DFT results

When InAl2P3 (space group P3m1) is calculated with DFT-PBEsol, the ρ is 3.289 g cm⁻³, the mean nearest-neighbour distance is 2.396 angstrom, the lattice parameter a is 3.954 angstrom, the c is 19.52 angstrom and the avg. NN distance at the P site (4 neighbors) is 2.429 angstrom. When GeTi₃C₃Sn (space group Pmmm) is calculated with DFT (r2SCAN), the ρ is 6.017 g cm⁻³, the mean nearest-neighbour distance is 2.267 angstrom, the lattice parameter a is 3.307 angstrom, the b is 3.313 angstrom, the c is 9.343 angstrom and the average first-shell bond length around the Ti site is 2.307 angstrom. When Co₂Al₅ (space group P6₃/mmc) is calculated with DFT-PBE, the ρ is 4.339 g cm⁻³, the mean nearest-neighbour distance is 2.384 angstrom, the lattice parameter a is 7.674 angstrom, the c is 7.587 angstrom and the average first-shell bond length around the Co site is 2.593 angstrom. Experimentally, it has a density of 4.329 g/cm³ (X-ray) and a = 7.656, c = 7.593 Å (D8_11). When YFeO₃ (space group Pm-3m) is calculated with DFT-PBE, the ρ is 5.956 g cm⁻³, the mean nearest-neighbour distance is 2.043 angstrom, the lattice parameter a is 3.774 angstrom and the avg. NN distance at the Fe site (6 neighbors) is 1.887 angstrom. Experimentally, YFeO3 (perovskite, Pnma) has a density of 5.667 g/cm³ (from unit-cell volume). We ran DFT (r2SCAN) on LaLuSe3 (space group C2/m) and found that its ρ is 6.421 g cm⁻³, its mean nearest-neighbour distance is 2.794 angstrom, its lattice parameter a is 18.83 angstrom, its b is 4.305 angstrom, its c is 7.630 angstrom and its lattice angle β of the conventional cell is 112.9 °. When ZnZrH6 (space group R-3m) is calculated with DFT-PBEsol, the ρ is 5.101 g cm⁻³, the mean nearest-neighbour distance is 1.873 angstrom, the lattice parameter a is 3.336 angstrom, the c is 16.48 angstrom and the avg. NN distance at the Zn site (8 neighbors) is 1.955 angstrom. When CuAu-ordered Ga2PAs (space group P-4m2) is calculated with DFT-PBE, the ρ is 4.580 g cm⁻³, the mean nearest-neighbour distance is 2.421 angstrom, the lattice parameter a is 3.977 angstrom, the c is 5.624 angstrom and the avg. NN distance at the Ga site (4 neighbors) is 2.436 angstrom. We ran DFT-PBEsol on NiFe (space group Pm-3m) (remark: doubtful) and found that its ρ is 8.516 g cm⁻³. Experimentally, NiFe (tetrataenite, P4/mmm) has a density of 8.28 g/cm³. We ran DFT-PBEsol on InTaC₂ (space group P6₃mc) and found that its ρ is 8.700 g cm⁻³, its mean nearest-neighbour distance is 2.053 angstrom, its lattice parameter a is 3.532 angstrom, its c is 11.30 angstrom and its avg. NN distance at the Ta site (4 neighbors) is 2.075 angstrom. We ran DFT (r2SCAN) on Al4Bi2AsSb (space group P-42m) and found that its ρ is 5.186 g cm⁻³, its mean nearest-neighbour distance is 2.595 angstrom, its lattice parameter a is 6.132 angstrom, its c is 6.152 angstrom and its avg. NN distance at the Bi site (4 neighbors) is 2.718 angstrom. We ran DFT-PBE on Si₃C₅ (space group P-43m) (-0.75% biaxial strain in the (001) plane) and found that its ρ is 3.265 g cm⁻³, its mean nearest-neighbour distance is 1.739 angstrom, its shortest C nearest-neighbour distance is 1.661 angstrom, its longest center-to-vertex distance in the C coordination polyhedron is 1.870 angstrom and its perpendicular strain ε_⊥ along the (001) normal is 0.426 %. When cubic double perovskite Sr₂ZnMoO₆ (+1% uniaxial strain along [001]) is calculated with DFT (LDA), the ρ is 6.038 g cm⁻³, the mean nearest-neighbour distance is 2.070 angstrom, the shortest O nearest-neighbour distance is 1.882 angstrom, the longest center-to-vertex distance in the O coordination polyhedron is 2.045 angstrom and the average Poisson strain is -0.312 %. We ran DFT-PBE on Y₂FeAlO₆ (space group P4/mmm) and found that its ρ is 5.661 g cm⁻³, its mean nearest-neighbour distance is 2.015 angstrom, its lattice parameter a is 3.729 angstrom, its c is 7.522 angstrom and its avg. NN distance at the Y site (12 neighbors) is 2.645 angstrom. We ran DFT-PBE on geikielite (MgTiO₃) (space group R-3) and found that its ρ is 3.797 g cm⁻³, its mean nearest-neighbour distance is 1.913 angstrom, its lattice parameter a is 5.096 angstrom, its c is 14.02 angstrom and its avg. NN distance at the Mg site (6 neighbors) is 2.120 angstrom. Measurements on MgTiO3 (R-3) find a density of 3.895 g/cm³ (geikielite, 299 K, X-ray cell volume) and a = 5.054, c = 13.898 Å (geikielite, ilmenite type, 299 K, X-ray diffraction). We ran DFT-PBE on CSiGe₂ (space group R3m) and found that its ρ is 4.522 g cm⁻³, its mean nearest-neighbour distance is 2.126 angstrom, its lattice parameter a is 3.610 angstrom, its c is 18.10 angstrom and its avg. NN distance at the C site (4 neighbors) is 2.131 angstrom. We ran PBE+D3(BJ) on CaSn₂ZnO₄ (space group I4mm) and found that its ρ is 4.795 g cm⁻³, its mean nearest-neighbour distance is 2.091 angstrom, its lattice parameter a is 5.558 angstrom, its c is 9.122 angstrom and its avg. NN distance at the Ca site (4 neighbors) is 2.276 angstrom.